First-principles data

aluminium nitride, point defect Au_{Al}, charge +1, spin 3/2, about C3v symmetry, nucleus: N with 3 Al at 1.89 to 1.90 Å and 1 Au at 2.12 Å, 2.12 Å from the atom with the most spin | r2SCAN on HSE06 geometries (remark: in a test radical the isotropic part was over 25% off the all-electron value) | isotropic ¹⁴N hyperfine coupling a 9.71 MHz | axial ¹⁴N hyperfine coupling b (A∥ = a + 2b) 5.34 MHz